First-principles data

Task: estimate the r2SCAN on HSE06 geometries result for a Co atom occupying an Al lattice site in AlN (charge +1, spin 5/2, about C3v symmetry, nucleus: Al with 4 N at 1.88 to 1.94 Å, 3.1 Å from the atom with the most spin, mean of 3 alike) (remark: the isotropic part lacks core polarization).
Answer: isotropic ²⁷Al HFCC 1.39 MHz and ²⁷Al anisotropic hyperfine constant b (A∥ = a + 2b) 0.92 MHz

Q: What does PBEsol on HSE06 geometries give for a complex of a N atom occupying an O lattice site and an Al vacancy in theta-Al$_{2}$O$_{3}$ (charge 0, spin 1, on the Al site with 4 O at a mean 1.77 Å and the O site with 3 Al at a mean 1.83 Å, about Cs symmetry, nucleus: Al with 4 O at 1.76 to 1.84 Å and 1 N at 2.30 Å, 2.3 Å from the atom with the most spin, mean of 2 alike) (remark: the isotropic part lacks core polarization)?
A: The isotropic ²⁷Al HFCC is -0.96 MHz and the ²⁷Al anisotropic hyperfine constant b (A∥ = a + 2b) is 1.87 MHz.